Computed values

1. CuNaF$_2$ in R-3m: r²SCAN+U net magnetization 0.0 μ_B/atom
2. Sc$_3$Cu$_2$AgTeSe$_5$ in P31m: HSE06 calculated band gap 1.6 eV
3. Ti3SnO in Cmcm: r2SCAN net magnetization 0.0 μ_B/atom
4. GeSe in Pmc2$_1$: optB86b-vdW net magnetization 0.0 μ_B/atom
5. V$_2$ThCaO$_8$ in I-4, temperature: 300: Boltzmann equation in r²SCAN+U isotropically averaged lattice contribution to the thermal conductivity at 300 K (DFT+U, r2SCAN functional) 4.07 W/m-K, lowest directional κ$_L$ at 300 K (r2SCAN+U, phonon BTE) 3.40 W/m-K, ratio of maximum to minimum directional lattice thermal conductivity at 300 K from the Boltzmann transport equation with r2SCAN+U 1.29, mean phonon Γ/ω (r2SCAN+U, 300 K) 2.0 %, wave-like tunneling fraction of the lattice thermal conductivity at 300 K from the Boltzmann transport equation with r2SCAN+U 8.99 %
6. Ta$_{16}$TiZr$_3$N$_{24}$ in P312: r2SCAN net magnetization 0.0 μ_B/atom
7. Rb$_3$O in P-3m1: optB86b-vdW volume 43 Å3/atom
8. HgZnSe2 in I-42d: HSE06 calculated smallest direct gap 1.00 eV
9. PtGeS in Pca2$_1$: TASK calculated min. direct gap minus E$_g$ (TASK mGGA) 0.57 eV
10. MoTi$_2$ZnO$_8$ in P2/c: r²SCANh E$_{form}$ -2.7 eV/atom
11. Al$_4$AgK$_3$O$_8$ in P2$_1$, (210) surface: r²SCAN+rVV10 specific surface energy 1.3 J m⁻²
12. Al$_2$Ca$_3$Ge$_2$ in Immm: r2SCAN compression modulus 51 GPa
13. BiLiS$_2$ in Pnma: HSE06 calculated band gap 2.3 eV
14. TiNi4H in P4/mmm: r2SCAN E$_{form}$ -0.3 eV/atom
15. As2S3 in P21/c: HSE06+D3 net magnetization 0.0 μ_B/atom
16. Rh$_2$MnO$_4$ in P2/m: r²SCAN+U compression modulus 148 GPa
17. tetragonal Cd4S2SeTe in I-42m: PBEsol, with the gap widened to HSE06's high-frequency dielectric constant with the band gap corrected to the HSE06 value 6.2, static dielectric constant ε$_0$ with a scissor correction to the HSE06 gap 9.9
18. AcKS$_2$ in P6$_3$/mmc, (0001) surface, another cut of the same face: r²SCAN+rVV10 (remark: may be polar) specific surface energy 1.2 J m⁻²
19. CoVScB$_6$ in Pmma: r2SCAN E$_{form}$ -0.7 eV/atom
20. Ti6Fe7 in R-3: r2SCAN calculated band gap 0.0 eV
21. SnTi$_3$O$_7$ in P2$_1$/m: DD-r²SCANH with spin-orbit coupling calculated band gap 2.8 eV
22. Bi$_8$SnSe in R3m: r²SCAN+rVV10 (remark: only rough, in a semimetal) second-highest principal plasma energy divided by the highest 1
23. Ir$_2$VLuSb$_2$ in I-42d: HSE06 E$_{form}$ -0.8 eV/atom
24. PbTlF$_3$ in Pnma: r²SCAN+rVV10 E$_{form}$ -2.2 eV/atom
25. Pa$_2$Si$_2$O$_9$ in Pmmn: r2SCAN E$_{form}$ -3.5 eV/atom
26. SnPd$_2$Ca$_2$ in C2/c: r2SCAN net magnetization 0.0 μ_B/atom
27. Bi$_2$KRbO$_6$ in Fm-3m, (110) surface: r2SCAN specific surface energy 0.9 J m⁻²
28. rhombohedral MoS$_2$, gap: own, wavelength: 365, period: 100, width: 30, height: 150: Meep, on r²SCAN with the gap of VASP's vdW-DF-cx extinction ratio of the wire-grid polariser at a wavelength of 365 nm 31.1 dB, wire-grid polarizer transmittance at 365 nm 65 %
29. CsCl-type KI: r²SCAN+rVV10 pressure derivative of the average refractive index (dn/dP) 29.16 10⁻³ per GPa, maximum stress-optic coefficient 3.00 per TPa, highest AO figure of merit for longitudinal acoustic waves 16.16 10⁻¹⁵ s³/kg, maximum Brillouin figure of merit n⁷p²/(ρv) 188.2 10⁻⁹ m² s/kg
30. TaC in P6$_3$/mmc: r²SCAN+rVV10 G 234 GPa, elastic modulus (E) 570 GPa; vs lab value: TaC (B1, Fm-3m): shear modulus = 220 GPa (300 K); TaC (Fm-3m): Young's modulus = 560 GPa
31. BeOsGe in P4/nmm, (001) surface: r2SCAN workfunction 4.4 eV
32. Sc$_2$O$_3$ in C2/m, nonmagnetic calculation: r2SCAN E$_{form}$ -3.8 eV/atom; vs lab value: Sc2O3 (Ia-3): formation enthalpy = -1909.9 kJ/mol, or -3.959 eV/atom (298 K)